formula  symmetry  method  spin-orbit-induced spin splitting in the valence band [meV]  valence-band spin-splitting coefficient α [eV Å]  conduction-electron spin splitting [meV]  conduction-band spin-splitting constant α [eV Å]
CsKCd2Sb2  P-3m1  r²SCAN with spin–orbit coupling  0.00  0.00  0.00  0.00